{"compound": "CaGa2Al2", "space_group": "P4/nmm", "system": "(100) surface, 8.6 Å film", "method": "rVV10", "remark": "doubtful: it includes the strain energy of another functional's geometry", "E_surf [J/m²]": 0.79}
{"compound": "AlIn7P2Sb6", "space_group": "Pm", "method": "PET-OMat-S (machine-learned potential)", "bulk modulus B0 [GPa]": 41}
{"compound": "Sr₂LaFe₃O₉", "space_group": "P-3m1", "system": "Ru replacing Fe (Ru_Fe) (site 1 of 2), substitution level 1/9", "method": "HISS", "net spin magnetization integrated over the cell [Bohr magnetons]": 39, "max. atomic spin moment ms [Bohr magnetons]": 3.977}
{"compound": "Cs3CdCl5", "space_group": "I4/mcm", "method": "r2SCANh", "theoretical largest energy gap near the Fermi level [eV]": 4.910, "theoretical gap between the highest occupied and lowest unoccupied levels [eV]": 4.910}
{"compound": "Bi₂S₂Te", "space_group": "R3m", "system": "Ti replacing Bi (Ti_Bi) (next to 3 S and 3 Te), substitution level 1/14", "method": "r2SCAN+D3(BJ)", "remark": "doubtful: the moment doesn't fit the electron count, so bands are partly filled on this k-mesh", "net spin magnetization integrated over the cell [Bohr magnetons]": 0.751, "max. atomic spin moment ms [Bohr magnetons]": 0.665}
{"compound": "LiBa₂RuO₆", "space_group": "Fm-3m", "method": "optB88-vdW", "average DOS within approximately ±0.2 eV of the Fermi level [states/eV per atom]": 0.531, "DOS spin polarization near EF [%]": 16.35, "max. atomic spin moment ms [Bohr magnetons]": 0.174}
{"compound": "Sr2MoO4", "space_group": "Fmmm", "method": "TM", "average DOS within approximately ±0.4 eV of the Fermi level [states/eV per atom]": 0.380}
{"compound": "Zn₇S₅SeTe", "space_group": "R3m", "system": "neutral Zn monovacancy (V_Zn) (site 6 of 7), simulation box of 42 atoms", "method": "DFT (r2SCAN)", "remark": "doubtful", "net spin magnetization integrated over the cell [Bohr magnetons]": 0.252, "max. atomic spin moment ms [Bohr magnetons]": 0.060}